Computed values

Task: estimate the HSE06 on r2SCAN+rVV10 geometries result for Hf0.5Zr0.5O2 (polar orthorhombic Pca2₁) doped with Gd on 12.5% of the cation sublattice and charge-balanced by vacancies on 3.12% of O sites (film constrained in plane to the (111) net of the polar phase, biaxially strained by 0%, own lowest-energy orientation, alloy modeled by one Hf14Zr14Gd4O62 SQS) (remark: not checked against measurements; 4f levels left out).
Answer: highest filled level relative to the polar Pca21 film's (aligned at the anions) 0.00 eV and lowest empty level relative to the polar Pca21 film's (aligned at the anions) 0.00 eV

Q: What does PBEsol give for W diffusion along the Σ13 (31-40)[0001] symmetric tilt grain boundary in hcp Ru (remark: the same calculation in r2SCAN missed its lab check)?
A: The segregation energy from its most stable site in bulk Ru (negative if bound) is -0.32 eV.

Q: What does r2SCAN on r2SCAN+rVV10 geometries give for a C atom (in a molecule with no bond to the surface; bonded to 2 H, N and C; one of 4 alike) of intact adsorbed Hf(NEtMe)4 on low-cristobalite SiO2 (101) facet carrying trimethylsilyloxy groups at 2.4/nm² and OH at 2.4/nm² (adsorbed at a surface density of 0.61 × 10¹⁴ per cm²) (remark: one of several forms of this termination)?
A: The Bader charge of C (ground state) is 0.41 e, the Bader charge of C (with the core hole, counting its charge) is -0.71 e, the adsorbate's gain of Bader electrons with the core hole (which overstates the charge transfer) is 0.04 and the range of the initial-state C 1s shifts over the like atoms (highest less lowest) is 0.23 eV.

Q: What does transition-state theory on r2SCAN+rVV10 give for an isolated Zn adatom on the bare NiAl(110) surface (remark: this method missed its lab check on barriers; a lower route may have been missed)?
A: The rate per path of hopping in the second easiest direction (25 °C) is 3500 s⁻¹, the rate per path of hopping in the second easiest direction (100 °C) is 220000 s⁻¹, the rate per path of hopping in the second easiest direction (250 °C) is 2.4e+07 s⁻¹ and the rate per path of hopping in the second easiest direction (400 °C) is 3.2e+08 s⁻¹.

Task: estimate the HSE06 result for In_Hf defect near the interface between amorphous HfO2 and the amorphous In3GaZn2O8 beneath it (within a-HfO2, 5.7 Å beyond interface 1, first shell of 6 O) (remark: one site in one model; this method missed its lab check).
Answer: isotropic O-17 hyperfine coupling of the atom with the most spin (charge state 0) -41.5 MHz

Q: What does rev-vdW-DF2 give for an ordered monolayer of the alcohol C10H5F17O (R-OH → RO* + H*, R = 1H,1H,2H,2H-perfluorodecyl, H* on a surface anion) on wurtzite ZnO, clean (10-10) surface (2.39 molecules per square nanometre, with 2 in the computational cell) (remark: protons moved, so the layer isn't quite the equation's product)?
A: The number of gauche bonds in the tails is 0 per cell, the mean number of bonds to the surface is 1.5 per molecule and the mean bond length from the molecule's O to the surface's Zn is 2.04 Å.

Q: What does HSE06 give for a defect pair of substitutional Ge on the Zr site and substitutional Si on the Zr site in monoclinic ZrO2 (charge +1, spin 1/2, about C1 symmetry, nucleus: O with 3 Zr at 2.03 to 2.21 Å, 2.79 Å from the atom with the most spin)?
A: The principal ¹⁷O hyperfine value (smallest in size) is -0.04 MHz, the principal ¹⁷O hyperfine value (middle in size) is -0.19 MHz, the principal ¹⁷O hyperfine value (largest in size) is -13.0 MHz and the core-polarization part of the isotropic ¹⁷O hyperfine coupling is 3.48 MHz.

Task: estimate the LDA result for monoclinic (P21/c) Hf0.5Zr0.5O2 with La on 3.12% of the cation sites and H on 1.56% of the anion sites (stress-free, one quasi-random Zr16Hf15LaO63H cell) (remark: not checked against measurements).
Answer: energy relative to the polar Pca21 phase -29.3 meV per formula unit

Q: What does r2SCAN+rVV10 give for a lone Cd atom on free-standing graphene with a N–O alternately co-doped double vacancy (4 rim atoms substituted) (where the adatom comes to rest)?
A: The Bader charge of Cd is 0.68 e, the Hirshfeld moment of Cd is 0.76 μB, the net spin moment is 1 μB, the shortest Cd-N distance is 2.35 Å and the shortest Cd-O distance is 2.47 Å.

Task: estimate the r2SCAN result for P21/c HfO2 with 6.25% of the cations replaced by Ti (film constrained in plane to the (001) net of the polar phase, biaxially strained by +2%, own lowest-energy orientation, alloy modeled by one Hf30Ti2O64 SQS) (remark: not checked against measurements).
Answer: energy relative to the polar Pca21 film -92.4 meV per formula unit

Q: What does HSE06 give for interstitial H near the interface of Al2O3 on As-terminated GaAs(001) (7.3 Å into the GaAs from interface 2, the lower As-terminated (001) face of GaAs against Al2O3, bonded to 1 As + 1 Ga at charge +1, bonded to 1 Ga at charge -1, Fermi level at the VBM of GaAs, against H2 molecules) (remark: one site in one model; its depth differs with its charge; not checked against measurements)?
A: The formation energy (charge -1) is 2.41 eV.

Task: estimate the PBEsol on r2SCAN geometries result for diffusion of interstitial Sn in NbC (space group #225) (remark: not checked against measurements; the ideal crystal is unstable in this method).
Answer: migration barrier (in all three dimensions) 4.10 eV, solution energy at the highest saddle (against bulk Sn) 15.32 eV, energy of the true interstitial above the lowest form, where it takes a host atom's site 2.49 eV and migration barrier as a true interstitial, never resting on a host atom's site 1.61 eV

Task: estimate the PBEsol on HSE06 geometries result for Rh on Ga's site in wurtzite GaN (space group P63mc) (charge +1, spin 1/2, about C1 symmetry, nucleus: Ga with 4 N at 1.93 to 1.94 Å, 3.27 Å from the atom with the most spin).
Answer: quadrupole coupling eQVzz/h of ⁶⁹Ga 7.93 MHz and net spin on the atom (in its Voronoi cell) 0.014 electrons

Q: What does ωB97M-V//r2SCAN+rVV10 give for SiMe4 adsorbed on amorphous Al2O3 with 7.2 F per nm² (coverage 0.90 per nm², intact) (remark: not checked against measurements; one small patch, and a learned potential made the glass; the surface is metastable, as it has a lower form)?
A: The adsorption energy (negative if bound) is -0.62 eV.

Q: What does HSE06 ΔSCF on r2SCAN geometries give for Y on Al's site next to interstitial H in wurtzite AlN (space group P63mc) (charge +1, atom: N with 1 H at 1.02 Å, 3 Al at 1.95 to 1.98 Å and 1 Y at 2.21 Å, 1.0 Å from the defect) (remark: such values missed their lab check)?
A: The core-level N 1s binding-energy shift (relative to the perfect crystal) is 1.97 eV.

Task: estimate the LAK on r2SCAN geometries result for a Zn atom (bonded to 4 O; to 3 O without the defect; 3.05 Å from the defect) at an O vacancy holding one H (charge +1; as H on metal; the missing O was bonded to 1 In and 3 Zn; nearest metals Zn at 2.1 Å, Zn at 2.2 Å, Zn at 2.4 Å, In at 2.4 Å and Zn at 3.1 Å) in amorphous indium zinc oxide with an atomic In:Zn ratio of 1:5 (remark: such values missed their lab check; a learned potential made the glass).
Answer: quadrupole coupling C_Q of ⁶⁷Zn -24.6 MHz